* Ba₂Pt₃ZnSi₄ in P4̄m2, neutral interstitial Si, 30-atom host supercell: r2SCAN+D3(BJ)-ATM DOS within ~0.4 eV of EF 0.389 states/eV per atom
* ZnSnBi2 in I-42d: GGA-PBEsol cell volume per atom 34.1 Å³/atom
* CuGa₄Al in I4/mcm, Sn-for-Al substitution, on 1 of 4 sublattice sites: r²SCAN cell length a 6.328 Å, lattice constant c 10.18 Å, ⟨d⟩ from the doped site to its 10 NNs 2.854 Å, ΔV_atom/V_atom 3.495 %
* TiO₂-II, Gd-for-Ti substitution, on 1 of 8 sublattice sites: GGA-PBEsol substitution energy 1.94 eV
* Hf₂Nb₃C₂N₃ in C2/m, (100)-oriented surface, 18.4 Å slab: r2SCAN+SOC DOS within ~0.2 eV of EF 0.395 states/eV per atom
* InGaAsSb in P222₁, (110)-oriented surface, 8.6 Å slab: r2SCAN+rVV10+SOC IP 4.92 eV
* Cd₂ZnSSe₂ in P3m1, (112̄0)-oriented surface, 6.2 Å slab: HSE06 calculated band gap Eg 2.62 eV
* ZnAl₂SeTe₃ in P1: GGA-PBEsol Hill shear modulus 21.53 GPa, Hill-averaged Young's modulus 53.77 GPa, polycrystalline Poisson's ratio ν (Hill average) 0.249
* BeCd₃S₄ in I4̄2m, (100)-oriented surface, 8.4 Å slab: PET-OMAD-S (machine-learned potential) surface energy per unit area 1.11 J/m2
* TaNbRu₄Rh₂ in P4/mmm, W-for-Nb substitution, on 1 of 4 sublattice sites: optPBE-vdW (remark: doubtful: it includes the strain energy of another functional's geometry) substitution energy 0.62 eV
* Rb₂MgZn₂Se₄ in C2/m, Ca-for-Mg substitution, on 1 of 4 sublattice sites: r2SCAN+rVV10 (remark: doubtful: it includes the strain energy of another functional's geometry) substitution energy -1.64 eV
* Li₄Ba₂SrCaBi₄ in C2/m: LDA cell volume per atom 28.2 Å³/atom
* Mg2La3Pt2AuIn in Amm2, (010) surface, 19.7 Å film: HSE06 (remark: doubtful: it includes the strain energy of another functional's geometry) surface energy per unit area 1.13 J/m2
* PtNb₂S₄Se₂ in C2/m, neutral Pt antisite on the S site (next to 3 Nb), 27-atom cell, μi = μi(pure element): HSE06 (remark: doubtful: it includes the strain energy of another functional's geometry) formation energy E_f 1.55 eV
* BaZnBiSb in I4/mmm, (100)-oriented surface, 6.8 Å slab: HSE06 calculated band gap Eg 0.00 eV
* Y4Rh3Au in P4/mmm, neutral Au vacancy, 32-atom cell, from the pure elements: HSE06 (remark: doubtful: it includes the strain energy of another functional's geometry) formation energy E_f 1.90 eV
* MnPdTe4, (010) film, about 8 Å thick ({11-20} on the underlying hexagonal axes), with Fe for the outermost Mn: HSE06 WF 4.86 eV
* Mg3ZnAl in C2/m, (100) surface, 10.4 Å film: LDA WF 3.53 eV
* K₂CdGeSe₄, film with its surfaces parallel to the (100) planes, ca. 8 Å thick, in the ordered crystal's own setting, outermost Se sites occupied by S: GGA-PBEsol IP 5.59 eV
* Zr₂Pd₉Al in P4/mmm, neutral Al antisite on the Pd site (site 3 of 4), 24-atom host supercell: GGA-PBEsol DOS within ~0.4 eV of EF 0.444 states/eV per atom
* TiNb₂Mo₃ in Amm2, (010)-oriented surface, 11.4 Å slab: r2SCAN+SOC WF 4.58 eV
* Nb₂NiGe₂ in C2/m, (100)-oriented surface, 12.8 Å slab: HSE06 WF 4.25 eV
* Ti₃AgCu₄ in Pmm2, Au-for-Ag substitution, on 1 of 4 sublattice sites: HSE06 (remark: doubtful: it includes the strain energy of another functional's geometry) substitution energy -0.84 eV
* PtPd₆Ag₂ in C2/m, (100)-oriented surface, 16.6 Å slab: TM WF 4.74 eV